[HSE06] cubic RhCuAl2 in Fm-3m, neutral Rh vacancy defect (VRh), 32-atom supercell, elemental reference states (remark: doubtful: it includes the strain energy of another functional's geometry): formation energy = 2.6 eV
[PBEsol] monoclinic Hf2FeSi2 in C2/m, neutral Hf vacancy defect (VHf) (10-fold site), 30-atom supercell, elemental reference states: formation energy = 4.2 eV
[PBEsol] tetragonal Ag4SnSe5 in I4/m, neutral Se-on-Ag antisite defect (SeAg), 40-atom supercell, elemental reference states: formation energy = 0.2 eV
[AM05] tetragonal TiNb2 in I4/mmm, neutral Nb-on-Ti antisite defect (NbTi), Nb-rich case, periodic cell with 27 atoms (remark: doubtful: it includes the strain energy of another functional's geometry): formation energy = 0.0 eV